r²SCAN predicts that Ni-substituting Mo at the [001] symmetric tilt Σ5 (310) grain boundary in CsCl-type NiAl (solute coverage of one atom per 0.78 nm²) (remark: not checked against measurements) has a segregation energy from a substitutional site in bulk NiAl (negative if bound) (most stable site) of -1.26 eV.